Calculated properties

## rhombohedral InGaSeTe (R3m, rhombohedral)
PBE+D3 results
remark: doubtful
single-crystal elastic constant C44: 9.93 GPa
Poisson's ratio (Hill): 0.252